| Crystal | Space group | System | Theory | Remark | Result |
|---|---|---|---|---|---|
| wolframite-type GaTaO4 | P2/c | interstitial H | DD-RSH-CAM | further charges may be stable | photoluminescence linewidth at room temperature for recombination of a valence-band hole with the defect in charge state 0 0.76 eV |
| triclinic C₁₂H₁₂Br₃N₂Sb | P1̄ | (001) face, outermost layer Br, subsurface 2 H, from the bulk band edges | HSE06 | - | E_vac − E_CBM 2.65 eV |
| orthorhombic Ba₂IrCuAl₄ intermetallic | Amm2 | (010) face, outermost layer Ba₂IrCuAl₄, subsurface Ba₂IrCuAl₄ | r²SCAN | - | tensile surface stress τ averaged over in-plane directions 0.7 N/m |
| monoclinic RhSiTe | P2₁/c | (010) face, outermost layer Si, subsurface Te, from the bulk band edges | r²SCAN | - | ionization potential (IP) 5.38 eV |
| hexagonal La₃MgAlS₇ (lanthanum magnesium aluminum sulfide) | P6₃ | substitutional lithium impurity at the magnesium site (Li_Mg), under the most favorable growth conditions for the defect | r2SCAN with HSE06 band edges | further charges may be stable | formation energy (charge +1, Fermi level at VBM) 0.91 eV; formation energy (charge 0, Fermi level at VBM) 0.88 eV; formation energy (charge -1, Fermi level at VBM) 1.25 eV |
| trigonal BaCa₂Sb₂ (barium calcium antimonide) | P3̄m1 | (101̄1) face, outermost layer Ca, subsurface Sb, from the bulk band edges | HSE06 | - | E_vac − E_CBM 1.97 eV |
| beta-silicon nitride | - | complex of a substitutional carbon impurity at the silicon site and an oxygen interstitial defect (C_Si–Oᵢ) | PBE0 | C_Si–O_i(-4) can rearrange into a lower defect; some electrons of C_Si–O_i(-4) may be the host's own; C_Si–O_i(-4) may not be converged; C_Si–O_i can rearrange into a lower defect | transition level ε(2−/4−) measured from the VBM 5.66 eV |
| Ca5Sn2As6 | Pbam | (100) surface, ending in half a plane of Ca over As | r2SCAN+rVV10 | - | γ_surf 0.66 J/m² |
| orthorhombic copper selenophosphate (Cu₃PSe₄) | Pmn2₁ | self-localized hole | r²SCAN | no self-trapped carrier was found | trapping energy 0.00 eV |
| Hf6PtAl2 | P-62m | (0001) surface, ending in Hf3Pt over Hf3Al2 | r²SCAN | - | WF 3.56 eV |
| polar orthorhombic zirconium dioxide | - | substitutional molybdenum impurity at the zirconium site (Mo_Zr) | HSE06 | - | zero-phonon line (ZPL) for electron capture at q = +1 2.93 eV; lattice relaxation energy for electron capture by the +1 charge state 1.01 eV; average phonon energy ⟨ħω⟩ for electron trapping at a defect of charge +1 79 meV; S (Huang–Rhys, lower bound) for e⁻ capture at q = +1 12.9; classical barrier for nonradiative electron capture in the +1 charge state 0.91 eV; emission maximum assuming radiative electron capture by a center of charge +1 1.92 eV |
| orthorhombic Ca₂LaIr intermetallic | Cmcm | - | r2SCAN+rVV10 | - | minimum lanthanum–iridium bond distance d_min 2.72 Å; minimum calcium–iridium bond distance d_min 3.05 Å |
| rhombohedral ordered Mg₀.₈Hg₀.₂S | R3m | substitutional nitrogen impurity at the sulfur site (N_S), 3a site at (0, 0, 0.15) | r2SCAN with HSE06 band edges | further charges may be stable | zero-phonon line (ZPL) for electron capture at q = 0 1.91 eV; lattice relaxation energy for electron capture by the 0 charge state 0.66 eV; average phonon energy ⟨ħω⟩ for electron trapping at a defect of charge 0 41 meV; S (Huang–Rhys, lower bound) for e⁻ capture at q = 0 15.8; classical barrier for nonradiative electron capture in the 0 charge state 0.60 eV; emission maximum assuming radiative electron capture by a center of charge 0 1.25 eV |
| MnNb3O6 | C2/m | (11-1) surface, ending in 2 O over O | r²SCAN | - | tensile surface stress τ averaged over in-plane directions 0.7 N/m |
| trigonal MoNiP₈ (molybdenum nickel phosphide) | P3̄1c | neutral missing molybdenum atom (v_Mo), Mo-rich conditions | r²SCAN | - | formation energy E_f 3.40 eV |
| hexagonal Y₅Pt₃ intermetallic | P6₃/mcm | (0001) face, outermost layer a half-occupied layer of Y, subsurface Y₃Pt₃ | r²SCAN | - | γ_surf 0.97 J/m² |
| Cu₂CdSnTe₃Se | I4̄2m | random solid solution | r2SCAN+rVV10 | - | mixing energy per atom (ΔE_mix) 9.2 meV per atom; symmetric Margules parameter W 0.098 eV per shared site; volumetric mass density 6.02 g/cm^3; relative excess volume V^E/V_Vegard 0.0 % |
| tetragonal tricopper silicide (Cu₃Si) | I4/mmm | (114) face, outermost layer Cu₃Si, subsurface Cu₃Si | r²SCAN | - | tensile surface stress τ averaged over in-plane directions 3.6 N/m |
| rutile tin dioxide | P4₂/mnm | Kᵢ diffusion, +1 charge state | r²SCAN | - | ΔE_m ([0 0 1] direction) 0.03 eV; E_m (3D, upper bound) 1.99 eV |
| β-gallium(III) oxide | C2/m | complex of a substitutional chlorine impurity at the oxygen site and a substitutional iron impurity at the gallium site (Cl_O–Fe_Ga) | HSE06 | - | total spin moment for q = +1 5 μ_B; total spin moment for q = 0 4 μ_B |
| brownmillerite Sr₂ScGaO₅ | - | missing oxygen atom (v_O), 8c lattice site at (0.01, 0.75, 0.25) in reduced coordinates | DD-RSH-CAM | further charges may be stable | transition level ε(2+/+) measured from the VBM 3.91 eV; transition level ε(2+/+) measured down from the CBM 2.08 eV; transition level ε(+/0) measured from the VBM 5.05 eV; transition level ε(+/0) measured down from the CBM 0.94 eV |
| orthorhombic barium zincate (BaZnO₂) | Cmcm | (100) face, outermost layer BaZnO₂, subsurface BaZnO₂, from the bulk band edges | HSE06 | - | E_vac − E_CBM 1.06 eV |
| triclinic InV₂O₆ (indium vanadium oxide) | P1̄ | (110) face, outermost layer 2 O, subsurface 2 O and V₂O, from the bulk band edges | HSE06 | - | E_vac − E_CBM 4.66 eV |
| bixbyite indium(III) oxide | Ia3̄ | complex of a substitutional tungsten impurity at the indium site and a missing indium atom (W_In–v_In) | HSE06 | the host may rearrange around W_In–v_In(+3); v_In(+2) can rearrange into a lower defect; the host may rearrange around v_In(+2) | pairing energy for Fermi level at the host's own trapped hole's level (energy cost of separating the pair) 0.13 eV |